Simulation summary

r²SCAN ΔSCF predicts that the Sn_Hf-F_O associate in monoclinic hafnium oxide (charge +1, on the O site with 3 Hf at 2.04 to 2.14 Å, atom: Sn with 6 O at 2.03 to 2.26 Å and 1 F at 2.35 Å, part of the defect) (remark: such values missed their lab check, which had only other elements) has a core-level Sn 3d binding-energy shift (relative to Sn on Hf's site at charge 0) of 0.50 eV, an initial-state part of the Sn 3d shift (relative to Sn on Hf's site at charge 0) of 0.48 eV and a final-state (screening) part of the Sn 3d shift (relative to Sn on Hf's site at charge 0) of 0.02 eV.
PBEsol ΔSCF on r²SCAN geometries predicts that a C_O center in rutile tin dioxide (charge +2, atom: Sn with 5 O at 2.00 to 2.08 Å, 2.2 Å from the defect) (remark: such values missed their lab check, which had only other elements) has a core-level Sn 3d binding-energy shift (relative to the perfect crystal) of 0.75 eV.
HSE06 ΔSCF on r²SCAN geometries predicts that Sn on Ga's site next to interstitial H in wurtzite GaN (P63mc) (charge 0, atom: Sn with 1 H at 1.82 Å and 4 N at 2.08 to 2.11 Å, part of the defect) (remark: such values missed their lab check, which had only other elements) has a core-level Sn 3d binding-energy shift (relative to Sn on Ga's site at charge +1) of -0.97 eV.
r²SCAN ΔSCF gives the Li_i-Sn_Si associate in Si (silicon) (charge +1, atom: Sn with 4 Si at 2.52 to 2.58 Å and 1 Li at 2.78 Å, part of the defect) (remark: such values missed their lab check, which had only other elements; one k-point can split like atoms by about 0.3 eV) a core-level Sn 3d binding-energy shift (relative to Sn on Si's site at charge 0) of 0.42 eV, an initial-state part of the Sn 3d shift (relative to Sn on Si's site at charge 0) of 0.43 eV and a final-state (screening) part of the Sn 3d shift (relative to Sn on Si's site at charge 0) of -0.01 eV.
HSE06 ΔSCF predicts that a Sn atom (bonded to 5 O at 1.97 to 2.12 Å; 1.3 Å into the rutile SnO2 from the interface) in a stack of amorphous SiO2 on rutile SnO2(101) (remark: atoms' shifts narrowly missed their lab check; one small model of the interface) has a core-level Sn 3d binding-energy shift (relative to the mean line inside the rutile SnO2) of 0.92 eV.
PBEsol ΔSCF on r²SCAN geometries predicts that N on O's site next to Sn on Zn's site in wurtzite ZnO (P63mc) (charge +1, atom: Sn with 1 N at 1.97 Å and 3 O at 2.00 to 2.02 Å, part of the defect) (remark: such values missed their lab check, which had only other elements) has a core-level Sn 3d binding-energy shift (relative to Sn on Zn's site at charge +2) of -0.93 eV.
PBEsol ΔSCF on r²SCAN geometries gives the F_i-Sn_Si associate in alpha-quartz silica (P3221) (charge -1, atom: Sn with 4 O at 1.95 to 1.99 Å and 1 F at 1.99 Å, part of the defect) (remark: such values missed their lab check, which had only other elements) a core-level Sn 3d binding-energy shift (relative to Sn on Si's site at charge 0) of -1.65 eV.
PBEsol ΔSCF on r²SCAN geometries gives a Sn_Si center in beta-silicon nitride (charge -2, atom: Sn with 4 N at 2.12 to 2.58 Å, part of the defect) (remark: such values missed their lab check, which had only other elements) a core-level Sn 3d binding-energy shift (relative to Sn on Si's site at charge 0) of -2.39 eV.
PBEsol ΔSCF on r²SCAN geometries gives a vacancy of Sn next to interstitial H in alpha-SnO (P4/nmm) (charge -1, atom: Sn with 4 O at 2.12 to 2.34 Å, 3.5 Å from the defect) (remark: such values missed their lab check, which had only other elements) a core-level Sn 3d binding-energy shift (relative to the perfect crystal) of -0.40 eV.
r²SCAN ΔSCF on HSE06+D3(BJ) geometries gives a Sn atom (bonded to 4 O at 2.13 to 2.23 Å and 1 Al at 2.96 Å; 1.9 Å into the SnO from the interface) in a stack of SnO(001) with an amorphous Al2O3 overlayer (remark: atoms' shifts narrowly missed their lab check; one small model of the interface) a core-level Sn 3d binding-energy shift (relative to the mean line inside the SnO) of -0.04 eV.
HSE06 ΔSCF on r²SCAN geometries gives the Sn_Ga-N_O associate in beta-gallium oxide (C2/m) (charge 0, on the O site with 4 Ga at 1.87 to 2.07 Å and the Ga site with 6 O at 1.94 to 2.07 Å, atom: Sn with 5 O at 2.04 to 2.14 Å and 1 N at 2.06 Å, part of the defect) (remark: such values missed their lab check, which had only other elements) a core-level Sn 3d binding-energy shift (relative to Sn on Ga's site at charge +1) of -0.87 eV.
HSE06 ΔSCF on r²SCAN geometries predicts that a Sn_Al center in alpha-alumina (charge -1, atom: Sn with 6 O at 2.16 to 2.40 Å, part of the defect) (remark: such values missed their lab check, which had only other elements) has a core-level Sn 3d binding-energy shift (relative to Sn on Al's site at charge +1) of -3.01 eV.
HSE06 ΔSCF on r²SCAN geometries predicts that the Sn_Ga-Li_Zn associate in InGaZnO4 (IGZO) (P2/m) (Ga and Zn ordered in rows, charge 0, atom: Sn with 5 O at 1.97 to 2.08 Å, part of the defect) (remark: such values missed their lab check, which had only other elements) has a core-level Sn 3d binding-energy shift (relative to Sn on Ga's site at charge +1) of -0.48 eV.
PBEsol ΔSCF on r²SCAN geometries gives Sn on Ge's site next to interstitial F in diamond-cubic Ge (Fd-3m) (at the measured lattice, charge -1, atom: Sn with 1 F at 2.33 Å and 4 Ge at 2.58 to 2.62 Å, part of the defect) (remark: such values missed their lab check, which had only other elements; one k-point can split like atoms by about 0.3 eV) a core-level Sn 3d binding-energy shift (relative to Sn on Ge's site at charge 0) of -0.31 eV.
r²SCAN ΔSCF predicts that the H_i-Sn_Ge associate in zinc blende Si0.5Ge0.5 (an ordered alloy, charge -1, atom: Sn with 4 Si at 2.56 to 2.72 Å, part of the defect) (remark: such values missed their lab check, which had only other elements; the reference defect: metastable, as the same atoms form a lower defect; one k-point can split like atoms by about 0.3 eV) has a core-level Sn 3d binding-energy shift (relative to Sn on Ge's site at charge 0) of -0.71 eV, an initial-state part of the Sn 3d shift (relative to Sn on Ge's site at charge 0) of -0.63 eV and a final-state (screening) part of the Sn 3d shift (relative to Sn on Ge's site at charge 0) of -0.08 eV.